Calculated properties

crystal  case  method  remark  standard Gibbs energy difference (products − reactants) at 25 °C [kJ mol⁻¹]
aqueous conversion of [TeF3(OH)] (seesaw, singlet) to [TeF3(OH)(H2O)2] (pentagonal pyramidal, singlet)  mass-balanced with liquid-phase water  PBE0-D3(BJ)/SMD//B3LYP-D4 with no outer waters  not checked against measurements  25.5
aqueous conversion of [Ca(C4H5O6)(H2O)7]⁺ (square antiprismatic, singlet, ligand bound by 1 carboxyl O, protonated at alcohol O ×2 and carboxyl O) to [Ca(C4H5O6)(H2O)4]⁺ (capped trigonal prismatic, singlet, ligand bound by 1 alcohol OH and 2 carboxyl O, protonated at alcohol O, carboxyl O and coordinated alcohol O)  balanced by liquid water; ligand, in any protonation state: L-tartrate  LC-ωPBE-D3(BJ)/SMD//B3LYP-D4 with no outer waters  not checked against measurements  -23.5
aqueous conversion of [Zr(H3SiO4)(OH)2(H2O)3]⁺ (distorted octahedral, singlet, ligand bound by 1 O, protonated at O ×3) to [Zr(H3SiO4)(OH)2(H2O)4]⁺ (pentagonal bipyramidal, singlet, ligand bound by 1 O, protonated at O ×3)  balanced by liquid water; ligand, in any protonation state: silicate  ωB97M-V/SMD//B3LYP-D4 with no outer waters  not checked against measurements  35.2
aqueous conversion of [Cd(C6H4O2)2(H2O)2]²⁻ (distorted trigonal bipyramidal, singlet, ligand bound by 3 phenolic O) to [Cd(C6H4O2)(C6H5O2)(OH)]²⁻ (tetrahedral, singlet, ligand bound by 3 phenolic O, protonated at phenolic O)  balanced by liquid water; ligand, in any protonation state: catecholate  ωB97M-V/SMD//B3LYP-D4 with no outer waters  not checked against measurements  -12.2
aqueous conversion of [Pb(C6H4O7)(H2O)]²⁻ (distorted seesaw, singlet, ligand bound by 1 alcohol O and 2 carboxyl O) to [Pb(C6H5O7)(OH)(H2O)]²⁻ (square pyramidal, singlet, ligand bound by 1 alcohol OH and 2 carboxyl O, protonated at coordinated alcohol O)  balanced by liquid water; ligand, in any protonation state: citrate  LC-ωPBE-D3(BJ)/SMD//B3LYP-D4 with no outer waters  not checked against measurements  25.0
aqueous conversion of [TaO(C6H5O7)(OH)2]²⁻ (distorted octahedral, singlet, ligand bound by 1 alcohol O and 2 carboxyl O, protonated at carboxyl O) to [Ta(C6H4O7)(OH)3(H2O)]²⁻ (pentagonal bipyramidal, singlet, ligand bound by 1 alcohol O and 2 carboxyl O)  balanced by liquid water; ligand, in any protonation state: citrate  ωB97M-V/SMD//B3LYP-D4 with no outer waters  not checked against measurements  27.8
aqueous conversion of [Y(C4H5O6)(H2O)6]²⁺ (dodecahedral, singlet, ligand bound by 1 alcohol OH and 1 carboxyl O, protonated at alcohol O, carboxyl O and coordinated alcohol O) to [Y(C4H5O6)(H2O)7]²⁺ (dodecahedral, singlet, ligand bound by 1 carboxyl O, protonated at alcohol O ×2 and carboxyl O)  balanced by liquid water; ligand, in any protonation state: L-tartrate  LC-ωPBE-D3(BJ)/SMD//B3LYP-D4 with no outer waters  not checked against measurements  30.3
aqueous conversion of [Ce(C2H6O7P2)(H2O)6]⁺ (capped square antiprismatic, doublet, ligand bound by 1 alcohol OH and 2 phosphoryl O, protonated at coordinated alcohol O and phosphoryl O ×2) to [Ce(C2H6O7P2)(H2O)6]⁺ (square antiprismatic, doublet, ligand bound by 2 phosphoryl O, protonated at alcohol O and phosphoryl O ×2)  ligand, in any protonation state: 1-hydroxyethane-1,1-diphosphonate  ωB97M-V/SMD//B3LYP-D4 with no outer waters  not checked against measurements  1.5
the aqueous conversion of [Au(C2HO4)(H2O)3]²⁺ (square planar, singlet, ligand bound by 1 carboxyl O, protonated at carboxyl O) to [Au(C2HO4)(H2O)2]²⁺ (square planar, singlet, ligand bound by 2 carboxyl O, protonated at carboxyl O)  balanced by liquid water; ligand, in any protonation state: oxalate  LC-ωPBE-D3(BJ)/SMD//B3LYP-D4 with no outer waters  not checked against measurements  -7.9
aqueous conversion of [Hg(C2HO4)(H2O)5]⁺ (octahedral, singlet, ligand bound by 1 carboxyl O, protonated at carboxyl O) to [Hg(C2HO4)(H2O)3]⁺ (square pyramidal, singlet, ligand bound by 2 carboxyl O, protonated at carboxyl O)  balanced by liquid water; ligand, in any protonation state: oxalate  ωB97M-V/SMD//B3LYP-D4 with 12 explicit outer waters and a learned potential's vibrations  not checked against measurements; unsure by about 10 kJ/mol  2.0
aqueous conversion of [Y(C5H7O2)(OH)(H2O)5]⁺ (square antiprismatic, singlet, ligand bound by 2 carbonyl O) to [Y(C5H7O2)(OH)(H2O)3]⁺ (octahedral, singlet, ligand bound by 2 carbonyl O)  balanced by liquid water; ligand, in any protonation state: acetylacetonate  PBE0-D3(BJ)/SMD//B3LYP-D4 with no outer waters  not checked against measurements  -1.7
aqueous conversion of [Sn(HSO4)(SO4)(OH)(H2O)3] (octahedral, singlet, ligand bound by 2 sulfuryl O, protonated at sulfuryl O) to [Sn(HSO4)2(OH)2(H2O)2] (octahedral, singlet, ligand bound by 2 sulfuryl O, protonated at sulfuryl O ×2)  balanced by liquid water; ligand, in any protonation state: sulfate  PBE0-D3(BJ)/SMD//B3LYP-D4 with no outer waters  not checked against measurements  9.4
aqueous conversion of [Ti(NO3)(H2O)5]²⁺ (pentagonal bipyramidal, doublet, ligand bound by 2 O) to [Ti(NO3)(H2O)6]²⁺ (square antiprismatic, doublet, ligand bound by 2 O)  balanced by liquid water; ligand, in any protonation state: nitrate  LC-ωPBE-D3(BJ)/SMD//B3LYP-D4 with no outer waters  not checked against measurements  28.9
aqueous conversion of [WO2(C3H4O3)(OH)(H2O)]⁻ (distorted octahedral, singlet, ligand bound by 1 alcohol O and 1 carboxyl O) to [WO2(C3H4O3)(OH)]⁻ (trigonal bipyramidal, singlet, ligand bound by 1 alcohol O and 1 carboxyl O)  balanced by liquid water; ligand, in any protonation state: L-lactate  PBE0-D3(BJ)/SMD//B3LYP-D4 with no outer waters  not checked against measurements  -2.4
aqueous conversion of [Pt(C3H2O4)(OH)2(H2O)2] (octahedral, singlet, ligand bound by 2 carboxyl O) to [Pt(C3H3O4)(OH)3(H2O)2] (octahedral, singlet, ligand bound by 1 carboxyl O, protonated at carboxyl O)  balanced by liquid water; ligand, in any protonation state: malonate  LC-ωPBE-D3(BJ)/SMD//B3LYP-D4 with no outer waters  not checked against measurements  21.6
aqueous conversion of [Co(C3H2O4)(OH)(H2O)3] (octahedral, singlet, ligand bound by 2 carboxyl O) to [Co(C3H2O4)(OH)(H2O)3] (octahedral, quintet, ligand bound by 2 carboxyl O)  ligand, in any protonation state: malonate  LC-ωPBE-D3(BJ)/SMD//B3LYP-D4 with no outer waters  not checked against measurements  20.3
aqueous conversion of [WCl(OH)5]²⁻ (octahedral, triplet) to [WOCl(OH)3]²⁻ (trigonal bipyramidal, singlet)  mass-balanced with liquid-phase water  PBE0-D3(BJ)/SMD//B3LYP-D4 with no outer waters  not checked against measurements  43.7
aqueous conversion of [Sn(C6H4O2)2(H2O)2] (distorted octahedral, singlet, ligand bound by 4 phenolic O) to [Sn(C6H4O2)2(H2O)3] (pentagonal bipyramidal, singlet, ligand bound by 4 phenolic O)  balanced by liquid water; ligand, in any protonation state: catecholate  PBE0-D3(BJ)/SMD//B3LYP-D4 with no outer waters  not checked against measurements  29.9
the aqueous conversion of [As(C3H3O4)2(OH)4]⁻ (octahedral, singlet, ligand bound by 2 carboxyl O, protonated at carboxyl O ×2) to [As(C3H2O4)(C3H3O4)(OH)3]⁻ (octahedral, singlet, ligand bound by 3 carboxyl O, protonated at carboxyl O)  balanced by liquid water; ligand, in any protonation state: malonate  PBE0-D3(BJ)/SMD//B3LYP-D4 with no outer waters  not checked against measurements  -22.3
the aqueous conversion of [Hf(C6H5O)(OH)3(H2O)2] (distorted octahedral, singlet, ligand bound by 1 phenolic O) to [Hf(C6H5O)(OH)3(H2O)3] (pentagonal bipyramidal, singlet, ligand bound by 1 phenolic O)  balanced by liquid water; ligand, in any protonation state: phenolate  ωB97M-V/SMD//B3LYP-D4 with no outer waters  not checked against measurements  22.4
aqueous conversion of [Fe(CH2N5)2(H2O)4] (octahedral, quintet, ligand bound by 2 ring N) to [Fe(CH2N5)(CH3N5)(OH)(H2O)3] (octahedral, quintet, ligand bound by 2 ring N, protonated at ring N)  balanced by liquid water; ligand, in any protonation state: 5-aminotetrazolate  r2SCAN-D4/SMD//B3LYP-D4 with no outer waters  not checked against measurements  12.3
the aqueous conversion of [Mg(C6H5O2)(H2O)4]⁺ (octahedral, singlet, ligand bound by 1 phenolic O and 1 phenolic OH, protonated at coordinated phenolic O) to [Mg(C6H5O2)(H2O)3]⁺ (trigonal bipyramidal, singlet, ligand bound by 1 phenolic O and 1 phenolic OH, protonated at coordinated phenolic O)  balanced by liquid water; ligand, in any protonation state: catecholate  PBE0-D3(BJ)/SMD//B3LYP-D4 with no outer waters  not checked against measurements  12.8
aqueous conversion of [Ge(C6H4O2)2(OH)(H2O)]⁻ (octahedral, singlet, ligand bound by 4 phenolic O) to [Ge(C6H4O2)2(OH)]⁻ (trigonal bipyramidal, singlet, ligand bound by 4 phenolic O)  balanced by liquid water; ligand, in any protonation state: catecholate  r2SCAN-D4/SMD//B3LYP-D4 with no outer waters  not checked against measurements  -16.5
aqueous conversion of [WF(OH)3(H2O)2] (distorted octahedral, triplet) to [WF(OH)3(H2O)] (trigonal bipyramidal, triplet)  mass-balanced with liquid-phase water  r2SCAN-D4/SMD//B3LYP-D4 with no outer waters  not checked against measurements  0.9